Computed values

* bromellite (beryllium oxide), pair made of B on the Be site and an O vacancy, charge +1: r²SCAN (remark: such values missed their lab check, which had only other elements; functionals differ on Be's initial-state shifts) Be 1s binding-energy shift from the defect-free crystal in the initial-state approximation (average of 3 atoms 2.1 Å from the defect center) 0.96 eV, Be 1s binding-energy shift from the defect-free crystal in the initial-state approximation (average of 2 atoms 3.4 Å from the defect center) 0.76 eV